Relaxed structures from a DFT study of the gas-phase silylation InF3 + SiHCl3 → In(SiCl3)F2 + HF

They can include metastable forms and fragments. Learned potentials proposed many of the starting structures.

The products' complex (3 Cl, 3 F, 1 H, 1 In and 1 Si atoms, singlet), relaxed in ωB97X-D3(BJ):
9
pbc="F F F"
In -0.387 0.454 -0.771
F -0.157 2.37 0.548
F -2.105 1.202 0.02
F -0.299 1.213 -2.545
Cl 0.188 -3.204 -0.53
Si 0.783 -1.464 0.328
H -1.134 2.183 0.544
Cl 0.323 -1.496 2.3
Cl 2.788 -1.258 0.107

The reactants' complex (3 Cl, 3 F, 1 H, 1 In and 1 Si atoms, singlet), relaxed in ωB97X-D3(BJ):
9
pbc="F F F"
In -0.935 0.713 -1.512
F -2.452 -0.482 -1.501
F -0.233 1.378 -3.184
F -0.565 1.735 0.112
Cl 2.056 -1.908 2.131
Si 0.841 -0.518 1.311
H 1.289 0.825 1.66
Cl -1.075 -0.928 1.745
Cl 1.074 -0.814 -0.762
